Calculated properties

r²SCAN run on Cu8AgAu (P2/m) finished: density of states N(E) averaged over approximately E_F ± 0.2 eV = 0.273 states/eV per atom